Computed values

- CdAg$_2$GeS$_4$ in #33: r2SCAN meta-GGA energy of formation -0.45 eV per atom